aeschynite-type FeO6WY was studied in r²SCAN+U, where its cell volume per atom equals 11.6 Å³ per atom.